Compound, Symmetry, Method, Formation energy [eV/atom]
Ag2InSc3, P4/mmm, r²SCAN, -0.36
AgCl6MnRh, P-31c, r²SCAN+U, -1.06